At the DFT (PBEsol) level, Mg_6 cluster on Si(111):H with each top-layer Si atom bonded to one H (best structure from the search, no reaction with the substrate) (remark: the same calculation in r2SCAN+rVV10 missed its lab check; a larger cell may hold a lower, longer shape) shows a −E_form per atom of the adsorbed cluster, relative to isolated adatoms (positive = stable) of 0.51 eV, an E_form per atom (vs. bulk metal) of 1.08 eV, an average binding energy per atom of the supported cluster, free-atom reference (positive = bound) of 0.63 eV and an energy required to break up into separate 3- and 3-atom clusters on the surface of 1.06 eV.